DFT results

When electrons in Ge(PO4)F (Pnma) is calculated with HSE06+SOC, the absolute Seebeck coefficient S(T = 300 K) at doping level N = 1e+18 cm⁻³ is -405 uV/K, the absolute Seebeck coefficient S(T = 300 K) at doping level N = 1e+19 cm⁻³ is -214 uV/K and the absolute Seebeck coefficient S(T = 300 K) at doping level N = 1e+20 cm⁻³ is -69 uV/K. We ran r²SCAN on BaY₆Si₃B₆O₂₄F₂ (P3m1) and found that its E_f is -3.37 eV per atom. We ran r²SCAN on Ba₂YF₇ (P2₁/c) and found that its vibrational contribution to the free energy at 50 K is 39 meV/atom, its vibrational contribution to the free energy at 100 K is 36 meV/atom, its vibrational contribution to the free energy at 200 K is 21 meV/atom, its vibrational contribution to the free energy at 298 K is -5 meV/atom, its vibrational contribution to the free energy at 600 K is -124 meV/atom and its vibrational contribution to the free energy at 1000 K is -342 meV/atom. When Sr10O(PO4)6 (P3) is calculated with r²SCAN (remark: signs depend on the cell's orientation), the second-harmonic generation coefficient d33 is 1.36 pm/V, the second-harmonic generation coefficient d11 is -0.87 pm/V, the second-harmonic generation coefficient d22 is 0.23 pm/V and the second-harmonic generation coefficient d31 is -0.03 pm/V. When Gd₂O₂Te (gadolinium oxytelluride) (I4/mmm) is calculated with r²SCAN, the magnetization M is 0.00 Bohr magnetons per atom. When NiPd (C2/m) is calculated with GGA-PBEsol, the resistivity at 300 K with current parallel to a is 3.5 μΩ-cm, the 300 K resistivity in the b direction is 2.5 μΩ-cm and the c-axis resistivity at 300 K is 3.0 μΩ-cm. We ran r²SCAN+U and HSE06 on Ba₂Ni(OH)₆ (P2₁/c) and found that its electronic dielectric constant is 3.01, its ionic dielectric constant ε_ion is 9.07, its refractive index is 1.73, its birefringence is 0.012, its reflectivity below the band gap is 0.072 and its α_e is 15.2 Å³ per formula unit. When electrons in laurionite-type strontium hydroxide iodide is calculated with r²SCAN+SOC, the absolute Seebeck coefficient S(T = 600 K) at doping level N = 1e+18 cm⁻³ is -439 uV/K, the absolute Seebeck coefficient S(T = 600 K) at doping level N = 1e+19 cm⁻³ is -246 uV/K and the absolute Seebeck coefficient S(T = 600 K) at doping level N = 1e+20 cm⁻³ is -92 uV/K. When YbAg (Pm-3m) is calculated with r²SCAN, the vibrational contribution to the free energy at 50 K is 12 meV/atom, the vibrational contribution to the free energy at 100 K is 2 meV/atom, the vibrational contribution to the free energy at 200 K is -34 meV/atom, the vibrational contribution to the free energy at 298 K is -81 meV/atom, the vibrational contribution to the free energy at 600 K is -273 meV/atom and the vibrational contribution to the free energy at 1000 K is -587 meV/atom. We ran r²SCAN on Mn₃GaVSe₈ (R3m) and found that its square root of the per-axis mean-square displacement (MSD) of Mn at 0 K is 0.047 Å, its square root of the per-axis mean-square displacement (MSD) of Ga at 0 K is 0.044 Å, its square root of the per-axis mean-square displacement (MSD) of V at 0 K is 0.053 Å and its square root of the per-axis mean-square displacement (MSD) of Se at 0 K is 0.045 Å. When KLi₆IrO₆ (R-3m) is calculated with r²SCAN, the u_rms,∥c(K, 298 K) is 0.141 Å, the r.m.s. amplitude of thermal vibration of K transverse to the c-axis at T = 298 K is 0.112 Å, the u_rms,∥c(Li, 298 K) is 0.091 Å, the r.m.s. amplitude of thermal vibration of Li transverse to the c-axis at T = 298 K is 0.102 Å, the u_rms,∥c(Ir, 298 K) is 0.053 Å and the r.m.s. amplitude of thermal vibration of Ir transverse to the c-axis at T = 298 K is 0.060 Å. We ran HSE06 on CaLa2VO6 (P21/c) and found that its electronic dielectric constant is 4.49, its refractive index is 2.12, its birefringence is 0.084, its reflectivity below the band gap is 0.129 and its α_e is 17.2 Å³ per formula unit.